First-principles data

With r²SCAN shifted to the HSE06 gap, we obtain for RhSbTe (No. 198) a direct-transition absorption coefficient α(589 nm) of 44 per μm and a limiting efficiency of a 0.5-micrometre-thick solar cell based on the direct absorption spectrum of 20.4 %.
With r²SCAN+U, we obtain for SrMn2(PO4)2 (P-1) a stiffness matrix element C24 of 11.1 GPa, a stiffness matrix element C25 of 5.5 GPa, a stiffness matrix element C26 of -3.4 GPa, a stiffness matrix element C34 of -5.1 GPa, a stiffness matrix element C35 of -19.1 GPa and a stiffness matrix element C36 of 0.5 GPa.
With r2SCAN, we obtain for CaSr₂ (No. 139) a plasma frequency ωp of 3.36 eV, a root-mean-square Fermi velocity of 5.45 ×10⁵ m/s, a product of electrical resistivity ρ and carrier mean free path λ of 25.2 ×10⁻¹⁶ Ω m², a min. plasma freq. of 3.35 eV, a Drude plasma energy (maximum over directions) of 3.36 eV and a product of bulk resistivity and mean free path (ρ0λ) along the optimal axis of 25.0 ×10⁻¹⁶ Ω m².
With r2SCAN, we obtain for InZnCu₂S₄ (No. 121) a CIELAB lightness of 43, a color coordinate a* of -1, a b* (CIELAB color) of -14 and a chroma C* of 14.
Calculations on ScAg2Zn6 (Immm) with r2SCAN yield a plasma frequency ωp of 5.17 eV, a root-mean-square Fermi velocity of 6.78 ×10⁵ m/s, a product of electrical resistivity ρ and carrier mean free path λ of 13.5 ×10⁻¹⁶ Ω m², a min. plasma freq. of 4.85 eV, a Drude plasma energy (maximum over directions) of 5.59 eV and a product of bulk resistivity and mean free path (ρ0λ) along the optimal axis of 11.9 ×10⁻¹⁶ Ω m².
With r2SCAN, we obtain for PbScO2F (P4mm) an electron effective mass in the ab plane of 0.44 mₑ and an electron effective mass along the c axis of 0.32 mₑ.
With r2SCAN, we obtain for cubic Laves phase Al₂Dy an occupation n_5d per Dy atom of 2.3, a normalized first moment of the occupied Dy 5d projected density of states about EF of -1.88 eV, an occupation n_3p per Al atom of 2.2 and a normalized first moment of the occupied Al 3p projected density of states about EF of -3.09 eV.
Calculations on Ca₂SrF₇ (No. 12) with r2SCAN yield a net spin moment of 0.00 μ_B/atom.
Calculations on Rh₂CoV (No. 123) with r2SCAN yield a mean Bader charge on vanadium atoms of 1.23 e, a mean Bader charge on cobalt atoms of 0.14 e and a mean Bader charge on rhodium atoms of -0.68 e.
Calculations on BiTmSr₂O₆ (No. 148) with r²SCAN shifted to the HSE06 gap yield a n(0) of 1.97, an electronic part of the relative permittivity (εel) of 3.89, a RI at 589 nm of 2.02, an optical birefringence (λ → ∞) of 0.027, a 589 nm birefringence of 0.026 and a constringence of 26.
Calculations on La4Mg (R-3m) with r2SCAN yield an ε2 at 3 eV excluding the intraband (Drude) term of 7.4 and an ε2 at 5 eV excluding the intraband (Drude) term of 3.0.
With r²SCAN+rVV10, we obtain for Bi₄Au₃MgBa₂ (No. 115) an occupation n_5p per Ba atom of 6.0, a normalized first moment of the occupied Ba 5p projected density of states about EF of -14.41 eV, an occupation n_5d per Au atom of 9.8, a normalized first moment of the occupied Au 5d projected density of states about EF of -4.82 eV, an occupation n_6s per Bi atom of 1.9 and a normalized first moment of the occupied Bi 6s projected density of states about EF of -11.31 eV.
Calculations on MnAcO₄ (No. 141) with r²SCAN+U yield a density-of-states mass of conduction electrons of 7.8 mₑ, a NC (300 K) of 5.4e+20 cm^-3, a gap to the next-higher conduction band in the same spin channel of 0.38 eV, a hole effective mass mp* of 2.0 mₑ, a mh* (DOS) of 5.8 mₑ and an effective density of states in the valence band at 300 K of 3.5e+20 cm^-3.
Calculations on Ni₂YB₂C (No. 139) with r2SCAN yield an occupation n_2p per C atom of 3.3 and a normalized first moment of the occupied C 2p projected density of states about EF of -5.04 eV.
Calculations on BiGdLi₄O₆ (No. 5) with r2SCAN yield a formation enthalpy of -2.09 eV per atom.
With r2SCAN, we obtain for HoCoGa (Pnma) a μ_net without 4f moments of 0.00 μB per formula unit.